B2H6 adsorbed on amorphous Al₂O₃ with 7.2 OH per 100 Å² of surface (1.11 nm² supercell) was studied in r²SCAN+rVV10 (remark: not checked against measurements; includes a surface proton's move; one patch of a glass that a learned potential made; the slab has a lower form), where its energy change on adsorption of the intact molecule (negative if bound) equals -0.53 eV. Tetrakis(ethylmethylamido)hafnium adsorbed on amorphous HfO₂ with 6.7 OH per 100 Å² of surface (1.19 nm² supercell) was studied in optB88-vdW//r²SCAN+rVV10 (remark: not checked against measurements; a lower, reacted state exists; crowded by its periodic images; includes a rearrangement of the surface; one patch of a glass that a learned potential made), where its energy change on adsorption of the intact molecule (negative if bound) equals -2.23 eV. Within rev-vdW-DF2//r²SCAN+rVV10, Mo(CO)6 adsorbed on a full inhibitor layer of N,N-dimethylaniline (bound by PhNMe2 → C8H10N* + ½ H2; 2.0 per nm²), less one molecule per cell, on bare W(110) surface (1.48 nm² supercell) (remark: not checked against measurements; the adsorbed molecule has taken so much charge that it has all but reacted) is found to have an energy change on adsorption of the intact molecule (negative if bound) of -4.72 eV. Within optB88-vdW//r²SCAN+rVV10, Mo(CO)6 adsorbed on a full inhibitor layer of 1,3-dimethylimidazol-2-ylidene (bound by IMe → C5H7N2* + ½ H2; 2.6 per nm²), less one molecule per cell, on bare Mo(110) surface (1.54 nm² supercell) (remark: not checked against measurements) is found to have an energy change on adsorption of the intact molecule (negative if bound) of -0.73 eV.